Computed values

## NiSi in Pnma, orthorhombic, Al_Si–C_Ni pair with C off-center, MnP-type structure, 96-site supercell
PBEsol on rescaled r2SCAN geometries results
remark: not checked against measurements; may include binding to the vacancy beside C; the interaction reaches far, so further shells and periodic images may matter
binding energy (of the most stable configuration found, positive if they attract): 0.259 eV

## Ru in P6_3/mmc, hexagonal, pair of substitutional manganese (replacing ruthenium) and interstitial carbon atoms, cell with 96 lattice sites, defect–defect distance 3.34 Å, 3 bridging host atoms, C 6-fold coordinated to Ru
r²SCAN results
remark: not checked against measurements; the functionals find different magnetic states
binding energy (positive if they attract): 0.114 eV

## Mo in Im-3m, cubic, W-F complex (substitutional W and off-center substitutional F on two Mo sites), 108-site supercell, pair separation 4.29 Å, lattice-site separation 5.23 Å, 1 common host neighbor, F coordinated by 5 Mo
PBEsol on rescaled r2SCAN geometries results
remark: the same calculation in r2SCAN missed its lab check on indium's pairs in Cu and Ag; may include binding to the vacancy beside F
binding energy (positive if they attract): 0.003 eV

## Cu in Fm-3m, cubic, substitutional Rh-F pair (both on Cu sites), supercell of 108 sites, pair 4.02 Å apart on sites 3.57 Å apart, no host atom adjacent to both
PBEsol on rescaled r2SCAN geometries results
remark: the same calculation in r2SCAN missed its lab check on indium's pairs in Cu and Ag
binding energy (positive if they attract): 0.005 eV